DFT results

When the aqueous equilibrium [Pt(SO4)(H2O)3] + SO4²⁻ ⇌ [Pt(SO4)2(H2O)2]²⁻ + H2O (ligand, in any protonation state: sulfate) is calculated with r2SCAN-D4/SMD//B3LYP-D4 with no outer waters (remark: the same calculation in ωB97M-V/SMD missed its lab check; the method's mean absolute error on like measurements is 10.1 log units), the log10 of the association constant at 25 °C is 12.5.
We ran r2SCAN ΔSCF on r2SCAN+rVV10 geometries on an F atom (in C5H5F3O2; bonded to C; one of 3 alike) of reacted trifluoroacetylacetone (enol) (turned into C6H8F3O2 (with CH3 from the slab, on Si)) on (101) surface of α-cristobalite SiO2 bearing 2.4 trimethylsiloxy and 2.4 OH groups per square nanometer (coverage 0.61 per nm²) (remark: its lab check passed, but had no case like this; one of several forms of this termination; other products may be lower) and found that its F 1s binding energy (referenced to the vacuum level of the adsorbate-free surface, calibrated to one measured line) is 692.63 eV.
We ran LAK on r2SCAN geometries on a Ga atom (bonded to 4 O at 1.84 to 1.90 Å) in amorphous Ga2O3 (defect-free, quenched sample 6) (remark: such values missed their lab check; a learned potential made the glass) and found that its ⁷¹Ga quadrupolar coupling constant C_Q is -18.7 MHz.
We ran r2SCAN ΔSCF on r2SCAN+rVV10 geometries on a surface O atom (bonded to 3 Zr, and to Al of the adsorbate; 0.9 Å below the adsorbate-free surface's top heavy atom) beside intact adsorbed AlMe2Cl on hydroxylated monoclinic ZrO2(-111), with 4.5 bridging OH per nm² (coverage 0.75 per nm²) (remark: its lab check passed, but had no case like this; partly dissociated, with a bond stretched by over 18%; a bond of the surface opens) and found that its O 1s binding energy (referenced to the vacuum level of the adsorbate-free surface, calibrated to one measured line) is 534.99 eV, its EB(O 1s) − EB(substrate O 1s) is 0.33 eV, its initial-state O 1s chemical shift referenced to the substrate signal is 0.09 eV and its core-hole screening contribution to the O 1s BE shift relative to the substrate signal is 0.24 eV.
We ran r2SCAN ΔSCF on r2SCAN+rVV10 geometries on an O atom (bonded to H and C; donating an H bond to N) of intact adsorbed HCOOH on clean (0001) surface of β-Si3N4 (coverage 0.67 per nm²) (remark: not checked against measurements; the surface is metastable, as it has a lower form; at best metastable, as a reacted form is lower) and found that its O 1s binding energy shift relative to O bonded to H and C in gas-phase HCOOH is -2.77 eV, its ΔBE_i(O 1s) vs. gas-phase HCOOH, O bonded to H and C is -1.04 eV and its final-state effect on the O 1s CLS relative to gaseous HCOOH (O bonded to H and C) is -1.73 eV.
We ran r2SCAN + Landauer transport on Al at the (210)[001] Σ5 STGB of bcc W (substituting for W, 1.11 solute atoms per nm²) (remark: this method missed its lab check on pure metals' clean boundaries; may not be converged) and found that its ΔγGB (specific resistance change from the clean GB) is 0.14 fΩ m², its specific resistance is 1.55 fΩ m², its mean electron reflection probability is 56.9 % and its Landauer–Büttiker conductance per unit area is 0.3669 ×10¹⁵ S/m².
We ran r2SCAN+rVV10 on the Cu adatom on pseudomorphic 2 ML Mo/Ru(0001) (remark: this method missed its lab check on metal adatoms; a lower site may have been missed; the adatom is partly embedded, or the surface buckles under it; probably depends on the cell's size; the added element's arrangement is assumed) and found that its Ead, free-atom reference (negative for exothermic adsorption) is -3.821 eV.
When an O atom (neighbours In at 2.16 Å (which has 6 O), In at 2.17 Å (6 O), In at 2.19 Å (5 O), In at 2.20 Å (5 O); 2.98 Å from the defect) at an O vacancy (charge +2; the missing O was bonded to 2 In and 2 Zn; nearest metals In at 2.3 Å, In at 2.6 Å, Zn at 2.7 Å, Zn at 3.0 Å and Zn at 3.1 Å) in amorphous In-Ga-Zn oxide (In:Ga:Zn = 2:1:3) is calculated with r2SCAN with half a core hole (remark: such values missed their lab check; a learned potential made the glass), the O K-edge absorption onset shift relative to the same atom without the defect is -0.25 eV and the shift of the intensity-weighted mean energy of the O K-edge absorption vs. the same atom with the defect absent is -0.09 eV.
We ran RPBE on rescaled rev-vdW-DF2 geometries on atomic F on the Ni-terminated δ-Ni2Si(100) surface (axes b < a < c, 1.9 F atoms/nm², most stable site) (remark: the same calculation in rev-vdW-DF2 missed its lab check on pure metals; the clean slab may be magnetic) and found that its chemisorption energy of F relative to HF(g) − ½ H2(g), negative if exothermic is -0.66 eV.
We ran HSE06 on a N_O-Si_Al pair in alpha-aluminum(III) oxide (charge +1, spin 1/2, about C1 symmetry, nucleus: O with 1 Si at 1.77 Å and 3 Al at 1.91 to 2.09 Å, 2.7 Å from the atom with the most spin) and found that its a_iso(¹⁷O) is -3.87 MHz, its anisotropic ¹⁷O hyperfine coupling constant b (A∥ = a + 2b) is -3.12 MHz, its ¹⁷O NQCC is -3.87 MHz, its ηQ is 0.86, its Voronoi spin population of the atom is 0.016 electrons and its spin-up minus spin-down s occupation in the atom's PAW sphere is 0.001 electrons.
When an O atom (neighbours Ga at 1.82 Å (which has 4 O), Ga at 1.88 Å (4 O), In at 2.12 Å (5 O)) in amorphous oxide of In and Ga in the atomic ratio 1:2 (defect-free, quenched sample 1, 1 eV broadening, energy scale calibrated to ZnO's measured peak) is calculated with r2SCAN with half a core hole (remark: not checked against measurements; a learned potential made the glass), the O K-edge absorption cross section at the 1st of 3 peaks is 0.92 Mb, the peak absorption cross section at the oxygen K edge (2nd peak out of 3) is 1.05 Mb and the O K-edge NEXAFS cross section at the 3rd of 3 maxima is 1.21 Mb.
We ran r2SCAN on HSE06 geometries on a Ge_Ga-Mn_Ga pair in wurtzite gallium mononitride (P63mc, #186) (charge +1, spin 2, about C1 symmetry) and found that its total spin population on the Ga atoms is 0.11 electrons, its total spin population on the Ge atoms is 0.01 electrons, its total spin population on the Mn atoms is 3.73 electrons and its total spin population on the N atoms is 0.15 electrons.
When a C atom (bonded to H, O and 2 C; one of 4 alike) of intact adsorbed Ti(OiPr)4 on hydroxylated monoclinic HfO2(-111), with 2.3 terminal OH and 2.3 bridging OH per nm² (coverage 0.57 per nm²) is calculated with HSE06 ΔSCF on r2SCAN+rVV10 geometries (remark: not checked against measurements), the core-level C 1s binding-energy shift (relative to C bonded to H, O and 2 C in gaseous Ti(OiPr)4) is -0.58 eV.
When the etch step Cl2(g) → 2 Cl (each on 1 Si) (Cl2 breaking its Cl-Cl bond) on clean (11-20) surface of 4H-SiC (1.07 nm² cell) is calculated with r2SCAN+rVV10 (remark: the saddle may be that of another motion), the Bader charge on the reacting Si atom in the transition state is 2.90 e.
When a Si atom (bonded to 2 H and 2 N) of intact adsorbed SiH2(NHtBu)2 on bare Si(100) in the p(2×2) buckled-dimer reconstruction (coverage 0.42 per nm²) is calculated with PBEsol ΔSCF on r2SCAN+rVV10 geometries (remark: not checked against measurements; at best metastable, as a reacted form is lower), the core-level Si 2p3/2 binding-energy shift (relative to Si bonded to 2 H and 2 N in gaseous SiH2(NHtBu)2) is 0.09 eV.
When Al(CH3CH(CH2)CH3)(EtCp) adsorbed on Al-terminated NiAl(100) is calculated with rev-vdW-DF2 (remark: an adsorbate's ring lies on the surface, and has nearly left its metal; some starts fell apart, so it may be short-lived), the Bader net charge Q_ads is -2.34 e, the adsorbate-induced work function change, one adsorbate per 1.49 nm² is -0.01 eV and the upper end of the adsorbate's harmonic vibrational spectrum is 2999 cm⁻¹.